Ag3GeCl2F6 (C2/m, monoclinic) was studied in DFT-r2SCAN, where its electrons per atom (filled shells, Cl 3p) equals 5.5, its band centre from the Fermi level (filled shells, Cl 3p) equals -2.87 eV, its electrons per atom (filled shells, F 2p) equals 5.6 and its band centre from the Fermi level (filled shells, F 2p) equals -3.99 eV.